DFT results

| compound | case | theory | remark | thermochemical threshold energy at 0 K [eV] |
|---|---|---|---|---|
| gas-phase dissociative electron attachment e⁻ + SiH2(OSiMe3) → SiH(OSiMe3) + H⁻ | - | CCSD(T)//ωB97X-D3(BJ) | not checked against measurements | 1.68 |
| the gas-phase dissociative ionization e⁻ + SnMe2Cl2 → SnMeCl2 + CH3⁺ + 2 e⁻ | - | B2GP-PLYP-D3(BJ)//ωB97X-D3(BJ) | not checked against measurements | 12.62 |
| gas-phase electron-impact dissociative ionization ScCl3(C2H4) + e⁻ → Cl⁺ + ScCl2(C2H4) + 2e⁻ | - | ωB97M-V//ωB97X-D3(BJ) | not checked against measurements | 17.50 |
| gas-phase dissociative electron attachment e⁻ + GaMe2(OCH2CF3) → GaMe(OCH2CF3) + CH3⁻ | - | PBE0-D3(BJ)//ωB97X-D3(BJ) | not checked against measurements | 3.19 |
| gas-phase electron-impact dissociative ionization CF2BrCF2Br + e⁻ → F⁺ + CF2BrCFBr + 2e⁻ | parent molecule: 1,2-dibromotetrafluoroethane | r2SCAN-D4//ωB97X-D3(BJ) | - | 22.25 |
| the gas-phase ion-pair formation e⁻ + SiHF2I → SiHFI⁺ + F⁻ + e⁻ | - | r2SCAN-D4//ωB97X-D3(BJ) | not checked against measurements | 11.07 |
| reaction S(O)H(g) + e⁻ → SH⁻(g) + O(g) | - | B2GP-PLYP-D3(BJ)//ωB97X-D3(BJ) | not checked against measurements | 1.91 |
| reaction TaHF(g) + e⁻ → TaF⁻(g) + H(g) | - | B2GP-PLYP-D3(BJ)//ωB97X-D3(BJ) | not checked against measurements; a ground state's spin is unsure | 2.20 |